Compound	Symmetry	Method	Energy of formation [eV/atom]
AsN3Th3	#160	r²SCAN	-1.82
As2SrZn2	#164	r2SCAN+rVV10	-0.81
Lu17Al6MoO36	P1	r²SCAN	-3.60
CaAl2Ge2	P-3m1	r²SCAN	-0.49
Ba3O4Y	#12	r²SCAN	-2.88
Cs2GaLi3O4	#72	r²SCAN	-1.91
BaO6W2	#63	r²SCAN	-2.58
Hf14O32OsZr	#1	r²SCAN	-3.59
Tm2RuCd2	I4/mmm	r²SCAN	-0.43
TlPb15Se16	Im-3m	r2SCAN+rVV10	-0.64
Ag4Si4Sr3	#71	r²SCAN	-0.34
Ag16Al15GaSe24Te8	#1	HSEsol	-0.66